Calculations on Ca2C3 in Pnnm, orthorhombic with DFT (PBEsol) yield a m_h* (harmonic average over directions) of 1.381 m₀.
Calculations on Rb3VSeTe3 in R3m, rhombohedral with r2SCAN meta-GGA yield a m_h* (harmonic average over directions) of 0.837 m₀, a C11 of 16.38 GPa, a C12 of 10.35 GPa, a C13 of 9.21 GPa and a C33 of 24.66 GPa.